{"formula": "HgMnSeTe", "sg": "P3m1, No. 156", "case": "(112̄0) face, 6.6 Å film", "xc": "HSE", "remark": "not the ground state; doubtful: this k-mesh is coarse for a metal", "ionization potential [eV]": 5.56}
{"formula": "AlAs₂Ga", "sg": "P3m1, No. 156", "case": "(112̄0) face, 16.0 Å film", "xc": "GGA-PBEsol", "ionization potential [eV]": 5.12}
{"formula": "Sn3S4Se2", "sg": "C2/m", "case": "sheet, 1 layer", "xc": "PBE+D3(BJ)", "ionization potential [eV]": 6.15}
{"formula": "MgZnTe2", "sg": "R3m", "case": "(11-20) surface, 6.6 Å film", "xc": "LDA", "ionization potential [eV]": 5.65}
{"formula": "O₅Ta₂", "sg": "Pmmn, No. 59", "case": "(010) face, 19.7 Å film", "xc": "GGA-PBE", "ionization potential [eV]": 5.61}
{"formula": "Ga₂SeTe", "sg": "P3m1, No. 156", "case": "freestanding sheet, 1 layer", "xc": "HSE06@PBE", "remark": "doubtful", "ionization potential [eV]": 5.42}
{"formula": "alpha-Al2O3", "sg": "R-3c", "case": "(0001) surface, 8.7 Å film", "xc": "GGA-PBE", "ionization potential [eV]": 6.51}
{"formula": "rutile GeO2", "sg": "P42/mnm", "case": "(100) surface, 4.4 Å film", "xc": "LDA", "ionization potential [eV]": 8.88}
{"formula": "2H-S₂Sn", "sg": "P3̄m1, No. 164", "case": "freestanding sheet, 4 layers", "xc": "r²SCAN+rVV10", "ionization potential [eV]": 7.05, "measured": "S2Sn (P-3m1): ionisation energy 6.44 eV (single crystal, 300 K, slight surface contamination, possible band bending, XPS)"}
{"formula": "Pb3S2Se", "sg": "P-3m1", "case": "(10-10) surface, 11.0 Å film", "xc": "RPBE", "ionization potential [eV]": 4.69}
{"formula": "rhombohedral GaLaO₃", "sg": "R3̄c, No. 167", "case": "(112̄0) face, 8.4 Å film", "xc": "revPBE+D3(BJ)", "ionization potential [eV]": 6.00}
{"formula": "Al₂AsP", "sg": "R3m, No. 160", "case": "(112̄0) face, 9.9 Å film", "xc": "GGA-PBE", "ionization potential [eV]": 5.48}
{"formula": "PtSe₂", "case": "freestanding sheet", "xc": "GGA-PBE", "ionization potential [eV]": 5.73}
{"formula": "CdI₂", "case": "Al substituting for Cd in a sheet, under +2.25% of biaxial strain in its plane, 14.3% Al", "xc": "HSE06@PBE", "ionization potential [eV]": 4.71}
{"formula": "monoclinic InGaO3", "sg": "C2/m", "case": "(001) surface, 11.8 Å film", "xc": "PBE+D3(BJ)", "ionization potential [eV]": 6.53}
{"formula": "wurtzite InN", "sg": "P6₃mc, No. 186", "case": "(101̄0) face, 15.3 Å film", "xc": "GGA-PBE", "ionization potential [eV]": 4.99}
{"formula": "Cu₃InO₂", "sg": "R3̄m, No. 166", "case": "(0001) face, 13.0 Å film", "xc": "r²SCAN", "ionization potential [eV]": 4.38}
{"formula": "Bi₂O₂Se", "sg": "I4/mmm, No. 139", "case": "(101) face, 3.7 Å film", "xc": "HSE06@PBE", "ionization potential [eV]": 5.62, "measured": "Bi2O2Se (I4/mmm): ionisation energy 5.1 eV (n-type, valence band level)"}
{"formula": "lacunar spinel GaS₈V₄", "sg": "F4̄3m, No. 216", "case": "(001) face, 4.9 Å film", "xc": "GGA-PBE", "ionization potential [eV]": 5.25}
{"formula": "beta-Ge3N4", "sg": "P63/m", "case": "(0001) surface, 4.6 Å film", "xc": "GGA-PBEsol", "ionization potential [eV]": 6.14}
{"formula": "SSb₂SeTe", "sg": "R3m, No. 160", "case": "freestanding sheet, 3 layers", "xc": "PBE+D3(BJ)", "remark": "doubtful", "ionization potential [eV]": 5.62}
{"formula": "Pt₃SSe₅", "sg": "Cm, No. 8", "case": "freestanding sheet, 2 layers", "xc": "LDA", "remark": "doubtful", "ionization potential [eV]": 4.94}
{"formula": "S₇SeSn₂Zr₂", "case": "freestanding sheet", "xc": "HSE", "ionization potential [eV]": 7.08}
{"formula": "Lu2O3", "sg": "P-3m1", "case": "(0001) surface, 5.6 Å film", "xc": "PBE+D3", "ionization potential [eV]": 6.30}
{"formula": "InGaAlAs3", "sg": "P3m1", "case": "(11-20) surface, 8.3 Å film", "xc": "r²SCAN", "ionization potential [eV]": 5.35}
{"formula": "B₄N₃P", "sg": "R3̄m, No. 166", "case": "freestanding sheet, 2 layers", "xc": "r²SCAN+D3(BJ)", "ionization potential [eV]": 6.23}
{"formula": "AsIn₅P₂Sb₂", "sg": "Cm, No. 8", "case": "(010) face, 4.4 Å film", "xc": "GGA-PBEsol", "ionization potential [eV]": 5.08}
{"formula": "AsIn₂P", "sg": "P3m1, No. 156", "case": "(112̄0) face, 6.3 Å film", "xc": "GGA-PBEsol", "ionization potential [eV]": 5.36}
{"formula": "PbFCl-type BrFSr", "case": "(100) face, 6.3 Å film", "xc": "GGA-PBE", "ionization potential [eV]": 5.71}
{"formula": "Cd₂HgMg₂Se₄Te", "sg": "C2, No. 5", "case": "(100) face, 4.8 Å film", "xc": "r²SCAN", "ionization potential [eV]": 5.91}
{"formula": "Sb₂Se₂Te", "sg": "R3m, No. 160", "case": "freestanding sheet, 1 layer", "xc": "PBE+D3(BJ)", "remark": "doubtful", "ionization potential [eV]": 5.42}
{"formula": "O₄SiSn", "sg": "P2₁2₁2, No. 18", "case": "(010) face, 7.4 Å film", "xc": "WC", "ionization potential [eV]": 6.84}